Formula & Symmetry & Functional & Result \\
\hline
Ca3Cu2 & No. 71 & PBEsol & crystallographic density D_x 3.160 g/cc; average nearest-neighbor distance 2.752 angstrom; a 4.132 angstrom; b 6.545 angstrom; unit cell dimension c 9.611 angstrom; ⟨d⟩ from the Cu site to its 9 NNs 3.062 angstrom \\
Al2As3Ga & No. 21 & r2SCAN & crystallographic density D_x 4.221 g/cc; average nearest-neighbor distance 2.456 angstrom; a 5.676 angstrom; b 17.03 angstrom; unit cell dimension c 5.673 angstrom; ⟨d⟩ from the As site to its 4 NNs 2.457 angstrom \\
Rh2ScZr & No. 225 & PBEsol & crystallographic density D_x 8.479 g/cc; average nearest-neighbor distance 2.791 angstrom; a 6.447 angstrom; ⟨d⟩ from the Rh site to its 8 NNs 2.791 angstrom \\
Cu2IrTi & No. 123 & r2SCAN & crystallographic density D_x 11.57 g/cc; average nearest-neighbor distance 2.584 angstrom; a 3.654 angstrom; unit cell dimension c 3.946 angstrom; ⟨d⟩ from the Cu site to its 12 NNs 2.654 angstrom \\
B2LuRu2 & No. 139 & PBEsol & crystallographic density D_x 9.777 g/cc; average nearest-neighbor distance 2.280 angstrom; a 3.882 angstrom; unit cell dimension c 8.989 angstrom; ⟨d⟩ from the Lu site to its 18 NNs 3.035 angstrom \\
Pt3W & No. 123 & PBEsol & crystallographic density D_x 21.19 g/cc; average nearest-neighbor distance 2.731 angstrom; a 2.757 angstrom; unit cell dimension c 7.926 angstrom; ⟨d⟩ from the W site to its 12 NNs 2.734 angstrom \\
Ag2S4W & No. 121 & r2SCAN+rVV10 & crystallographic density D_x 5.227 g/cc; average nearest-neighbor distance 2.318 angstrom; a 5.911 angstrom; unit cell dimension c 9.598 angstrom; ⟨d⟩ from the S site to its 3 NNs 2.426 angstrom \\
HfPt3S3Se5 & No. 6 & r2SCAN+D3(BJ) & crystallographic density D_x 7.988 g/cc; average nearest-neighbor distance 2.459 angstrom; a 6.228 angstrom; b 3.658 angstrom; unit cell dimension c 11.45 angstrom; conventional unit cell angle β 91.13 deg \\
InPd6V & No. 123 & r2SCAN & crystallographic density D_x 10.96 g/cc; average nearest-neighbor distance 2.734 angstrom; a 3.926 angstrom; unit cell dimension c 7.906 angstrom; ⟨d⟩ from the V site to its 12 NNs 2.739 angstrom \\
BClN2Zn2 & No. 15 & r2SCAN & crystallographic density D_x 4.065 g/cc; average nearest-neighbor distance 1.727 angstrom; a 8.978 angstrom; b 6.246 angstrom; unit cell dimension c 6.382 angstrom; conventional unit cell angle β 110.6 deg \\
Au4BiSbTl2 & No. 69 & PBEsol & crystallographic density D_x 13.28 g/cc; average nearest-neighbor distance 2.858 angstrom; a 7.774 angstrom; b 8.505 angstrom; unit cell dimension c 11.55 angstrom; ⟨d⟩ from the Tl site to its 6 NNs 2.884 angstrom \\
Sc2Ni4BCSi2 & Amm2 & r2SCAN & crystallographic density D_x 5.803 g/cc; average nearest-neighbor distance 2.169 angstrom; a 5.081 angstrom; b 5.078 angstrom; unit cell dimension c 8.955 angstrom; ⟨d⟩ from the Ni site to its 4 NNs 2.193 angstrom \\
O4PbSi & No. 82 & HSE06 & crystallographic density D_x 4.457 g/cc; average nearest-neighbor distance 1.695 angstrom; a 5.356 angstrom; unit cell dimension c 7.775 angstrom; ⟨d⟩ from the Pb site to its 4 NNs 2.031 angstrom \\
CrMo2Ru6Si3 & Immm & PBEsol & crystallographic density D_x 9.774 g/cc; average nearest-neighbor distance 2.522 angstrom; a 4.254 angstrom; b 5.788 angstrom; unit cell dimension c 12.90 angstrom; ⟨d⟩ from the Ru site to its 14 NNs 2.755 angstrom \\
ScZrSi2Bi2 & P4mm & r2SCAN & crystallographic density D_x 7.738 g/cc; average nearest-neighbor distance 2.854 angstrom; a 3.811 angstrom; unit cell dimension c 9.018 angstrom; ⟨d⟩ from the Bi site to its 9 NNs 3.233 angstrom \\
Hf2N4Nb3 & No. 164 & r2SCAN & crystallographic density D_x 10.52 g/cc; average nearest-neighbor distance 2.216 angstrom; a 3.133 angstrom; unit cell dimension c 12.84 angstrom; first-shell ⟨d⟩ at the Nb site 2.239 angstrom \\
AuLaPd2 & No. 166 & r2SCAN & crystallographic density D_x 10.71 g/cc; average nearest-neighbor distance 2.775 angstrom; a 4.631 angstrom; unit cell dimension c 13.74 angstrom; ⟨d⟩ from the La site to its 2 NNs 2.884 angstrom \\
Na2LaBiS4 & P2/m & r2SCAN & crystallographic density D_x 4.383 g/cc; average nearest-neighbor distance 2.877 angstrom; a 7.093 angstrom; b 4.139 angstrom; unit cell dimension c 7.154 angstrom; conventional unit cell angle β 109.7 deg \\
Cl4K2O2Ru & No. 139 & r2SCAN & crystallographic density D_x 2.764 g/cc; average nearest-neighbor distance 2.370 angstrom; a 7.069 angstrom; unit cell dimension c 8.490 angstrom; ⟨d⟩ from the K site to its 12 NNs 3.373 angstrom \\
Rb2AuH5 & I4mm & r2SCAN & crystallographic density D_x 3.912 g/cc; average nearest-neighbor distance 2.009 angstrom; a 5.954 angstrom; unit cell dimension c 8.931 angstrom; ⟨d⟩ from the Rb site to its 10 NNs 3.081 angstrom \\
Ni2RuZn3 & No. 123 & r2SCAN & crystallographic density D_x 9.432 g/cc; average nearest-neighbor distance 2.491 angstrom; a 2.898 angstrom; unit cell dimension c 8.692 angstrom; ⟨d⟩ from the Zn site to its 14 NNs 2.676 angstrom \\
AgCsSe & No. 194 & HSE06 & crystallographic density D_x 5.381 g/cc; average nearest-neighbor distance 3.031 angstrom; a 4.598 angstrom; unit cell dimension c 10.78 angstrom; ⟨d⟩ from the Cs site to its 12 NNs 3.783 angstrom \\
BaLaNaO6W & No. 216 & r2SCAN & crystallographic density D_x 6.121 g/cc; average nearest-neighbor distance 2.192 angstrom; a 8.565 angstrom; ⟨d⟩ from the La site to its 6 NNs 2.355 angstrom \\
ErRbTe2 & No. 166 & PBEsol & crystallographic density D_x 5.877 g/cc; average nearest-neighbor distance 3.200 angstrom; a 4.425 angstrom; ⟨d⟩ from the Rb site to its 6 NNs 3.597 angstrom \\